{"compound": "vacuum-separated Hf0.5Zr0.5O2 (110) slab containing 6 cation planes and constructed from the tetragonal structure (space group P42/nmc)", "system": "hkl for a 3.6 × 3.6 × 5.2 Å cell, Hf/Zr planes alternating, 2 × (O → 2 F) per face per 26 Å²", "method": "PBEsol on r2SCAN+rVV10 geometries", "remark": "not checked against measurements", "ΔE_bulk of the parent phase relative to the m-phase (P21/c) [meV per cation]": 106.6}
{"compound": "vacuum-separated HfO2 (001) slab containing 8 cation planes and constructed from the tetragonal structure (space group P42/nmc)", "system": "indexed to lattice parameters 3.6, 3.6 and 5.2 Å, clean slab with relaxed in-plane lattice vectors, areas of the bulk-truncated slab", "method": "one-shot HSE06 on r2SCAN+rVV10 orbitals and geometries", "remark": "not checked against measurements", "ΔE_bulk of the parent phase relative to the m-phase (P21/c) [meV per cation]": 155.5}
{"compound": "vacuum-separated ZrO2 (112) slab containing 4 cation planes and constructed from the tetragonal structure (space group P42/nmc)", "system": "indices defined for lattice constants 3.6, 3.6, 5.2 Å, nothing adsorbed", "method": "r2SCAN+rVV10", "remark": "not checked against measurements", "ΔE_bulk of the parent phase relative to the m-phase (P21/c) [meV per cation]": 60.9}